DFT results

When TaW4Mo5 [P4/mmm] is calculated with r2SCAN, the tantalum 5d occupation number per atom is 3.9, the centroid of the occupied Ta 5d PDOS (E_F = 0) is -2.48 eV, the tungsten 5d occupation number per atom is 4.8, the centroid of the occupied W 5d PDOS (E_F = 0) is -3.03 eV, the molybdenum 4d occupation number per atom is 5.3 and the centroid of the occupied Mo 4d PDOS (E_F = 0) is -2.86 eV.

We ran r2SCAN+rVV10 on K2Na3LiI6 [C2/m, #12] and found that its potassium 3p occupation number per atom is 6.0, its VBM-referenced center of mass of the occupied K 3p partial DOS is -12.39 eV, its iodine 5p occupation number per atom is 5.7 and its VBM-referenced center of mass of the occupied I 5p partial DOS is -0.89 eV.

When K2Cr2PuS6 [C2/m, #12] is calculated with r2SCAN, the convex hull distance ΔE_hull is 10 meV atom⁻¹, the cohesive energy of the solid is 4.14 eV/atom, the ρ is 3.92 g/cm³ and the E_form (SOC) is -1.451 eV/atom.

We ran r2SCAN on Sr2Pt5Ag5 [Pmmm, #47] and found that its imaginary dielectric function ε_2 (interband only) at 3 eV is 11 and its imaginary dielectric function ε_2 (interband only) at 5 eV is 3.9.

When TaRu2Rh [P4/mmm, #123] is calculated with r2SCAN, the unscreened Drude plasma energy is 7.01 eV, the minimum principal-axis bare plasma energy ħω_p,min is 6.93 eV, the lowest plasmon frequency is 10.35 eV, the total solar absorptance of an opaque surface is 33 %, the luminous transmittance of a 10 nm thick film is 14 % and the width of the energy range where the principal components of Re ε differ in sign is 0.00 eV.

When Y2PtAl8 [P4/mmm, #123] is calculated with r2SCAN, the Pt–Al nearest-neighbor distance is 2.55 Å, the shortest Al–Al bond length is 2.77 Å and the Y–Al nearest-neighbor distance is 2.99 Å.

When ordered Hf0.5Ti0.5NiGe2 [P4mm, #99] is calculated with r2SCAN, the product of resistivity and electron mean free path along the least favourable axis is 18.8 ×10⁻¹⁶ Ω m² and the degree of transport spin polarisation is 15 %.

We ran r2SCAN on LaIr2Sb2 [P4/nmm, #129] and found that its log-log slope of magnetic moment versus volume is 4.24 and its bulk modulus (K) is 137 GPa.

When Mg3CuIn [C2/m, #12] is calculated with r2SCAN, the average net Bader charge per Mg atom is 1.41 e, the average net Bader charge per Cu atom is -2.19 e and the average net Bader charge per In atom is -2.05 e.

We ran r2SCAN on CaRh2GaGe [P4/nmm, #129] and found that its incompressibility is 125 GPa.

When Ba2SrNbO6 [C2/m, #12] is calculated with r2SCAN, the Ba-5d N(E_F) per eV per Ba atom is 0.083, the Sr-4d N(E_F) per eV per Sr atom is 0.047, the Nb-4d N(E_F) per eV per Nb atom is 0.010 and the O-2p N(E_F) per eV per O atom is 0.98.

We ran r2SCAN on NpRh3H [Pm-3m] and found that its cell volume per atom is 13.5 Å³/atom.

We ran r2SCAN on HoCoC2 [Amm2, #38] and found that its shear modulus is 106 GPa, its Young modulus is 267 GPa, its ν is 0.26, its ρ is 8.80 g/cm³, its bulk modulus (K) is 176 GPa and its universal anisotropy index A^U is 0.45.

When LiYRuH6 [F-43m] is calculated with HSE06, the calculated minimum direct band gap is 4.09 eV and the bandgap calculated with spin–orbit coupling (SOC) is 3.99 eV.

We ran r2SCAN+SOC on Sc3AsO7 [C2221, #20] and found that its r2SCAN+SOC band gap is 3.85 eV.

We ran r2SCAN+rVV10 on Ba2AuGaN [P21/m, #11] and found that its barium 5p occupation number per atom is 5.9, its centroid of the occupied Ba 5p PDOS (E_F = 0) is -13.65 eV, its gold 5d occupation number per atom is 9.7, its centroid of the occupied Au 5d PDOS (E_F = 0) is -4.67 eV, its gallium 4s occupation number per atom is 1.4 and its centroid of the occupied Ga 4s PDOS (E_F = 0) is -5.84 eV.